alpha-cristobalite SiO₂ (101) surface carrying 4.9 × 10¹⁴ single silanols/cm², band of the O-H stretch of weakly hydrogen-bonded OH bonded to Si (one mode per cell) at the reacting site before the step O-H* + RuCp2 → O-Ru(C5H5)* + CpH, 1.6 nm² per periodic cell by GGA-PBEsol (remark: such values missed their lab check in r2SCAN+rVV10) -> harmonic wavenumber 3493 cm-1
wurtzite gallium nitride (P6₃mc, hexagonal), complex of the F interstitial and the H interstitial, charge 0, Cs symmetry, local vibrational mode: the 3rd highest of 8, a bend or wag of H across its bond to N by r²SCAN (remark: may lie within the host's longitudinal optical band) -> harmonic wavenumber 783 cm-1, harmonic wavenumber (¹⁵N in place of ¹⁴N at an N 1.01 Å from the defect's H) 778 cm-1
β-silicon nitride (P6₃/m, hexagonal), complex of C replacing N and a N vacancy defect, charge 0, Cs symmetry, local vibrational mode: the only one, mainly a stretch of Si-C by r²SCAN -> harmonic wavenumber 1217 cm-1, harmonic wavenumber (¹³C in place of ¹²C at the defect's C) 1182 cm-1, harmonic wavenumber (³⁰Si in place of ²⁸Si at a Si 1.68 Å from the defect's C) 1210 cm-1
bare Si(001)-2×1, band of the rock of SiH2 bonded to two Ge (one mode per cell) at the reacting site after the step SiH2(g) → SiH2* (at the two atoms of one dimer (bare Ge and bare Ge)), 2.4 nm² per periodic cell by r2SCAN+rVV10 (remark: the product may have lower forms) -> harmonic wavenumber 404 cm-1, harmonic wavenumber with D in place of H 317 cm-1
baddeleyite-type hafnium oxide, C interstitial, charge +2, C1 symmetry, local vibrational mode: the 3rd highest of 3, mostly of atoms other than the defect's C by r²SCAN (remark: its lab check passed, but had no case like this; may lie within the host's longitudinal optical band) -> harmonic wavenumber 844 cm-1, harmonic wavenumber (¹³C in place of ¹²C at the defect's C) 841 cm-1
sapphire (alumina), complex of La replacing Al and the H interstitial, charge +1, C1 symmetry, local vibrational mode: the highest of 2, mainly a stretch of O-H by RPBE at r2SCAN's lattice (remark: rough, as the stretch pulls hard on its neighbours) -> harmonic wavenumber 3248 cm-1
4H-silicon carbide, complex of a C interstitial and the H interstitial, 4H polytype, charge -1, C1 symmetry, local vibrational mode: the 2nd highest of 7 found about its light atoms, a bend or wag of H across its bond to C by RPBE at r2SCAN's lattice (remark: further local modes may be missing) -> harmonic wavenumber 1413 cm-1